Simulation summary

| compound | space group | functional | remark | formation energy per atom [eV per atom] |
|---|---|---|---|---|
| Au2GaAsSe4 | I-4 | GGA-PBEsol | - | 0.0 |
| Na2InGaTe4 | I-42m | r²SCAN | - | -0.7 |
| Ni$_{2}$Pt$_{3}$Fe$_{2}$ | Cm, monoclinic | DFT-LDA | doubtful: it includes the strain energy of another functional's geometry | 0.0 |
| In$_{2}$SbAs | P$\bar{6}$m2, hexagonal | BEEF-vdW | - | 0.0 |